According to GGA-PBEsol, AuCuAgS2 (Pmmn, orthorhombic) (2 + 2 superlattice) has an enthalpy of formation of -0.06 eV per atom.
At the r2SCAN meta-GGA level, InVO4 (I41/a, tetragonal) shows an enthalpy of formation of -2.26 eV per atom.